| Crystal | Symmetry | System | Method | Tr(κ_L)/3 at 300 K from DFT (r2SCAN) and the Boltzmann transport equation [W/m·K] |
|---|---|---|---|---|
| Cs3CuTiSe4 | P2/c | temperature: 300 | Boltzmann equation in r2SCAN | 0.34 |
| PdPt2S6 | P3m1 | temperature: 300 | Boltzmann equation in r2SCAN+rVV10 | 79.19 |